First-principles data

compound	functional	remark	E$_c$ − E$_F$ at the interface [eV]	E$_F$ − E$_v$ at the interface [eV]
1L-α-In$_2$Se$_3$ (octahedral In down) on a VTe$_2$ electrode	r2SCAN+rVV10 with HSE06 band edges	this method failed a lab check: a barrier's change between two contacts, against spectra	-0.135	1.67